Simulation summary

Task: estimate the r²SCAN result for ordered K$_{0.25}$Li$_{0.75}$I (I-42m, tetragonal).
Answer: crystal density 3.35 g cm⁻³ and cohesion energy 2.75 eV per atom

Task: estimate the r2SCAN+rVV10 result for Tl$_{3}$HgBr$_{5}$ (thallium mercury bromide) (I4/mcm, tetragonal) (remark: without LO-TO splitting).
Answer: highest phonon wavenumber at q = 0 (without LO–TO splitting) 165 cm⁻¹

Q: What does r2SCAN+rVV10 give for P$_{4}$O$_{7}$S (P1, triclinic)?
A: The net magnetization is 0.00 Bohr magnetons per atom.

Q: What does r²SCAN give for cubic antiperovskite Ca$_{3}$AsN?
A: The ΔE$_{f}$ is -1.29 eV per atom.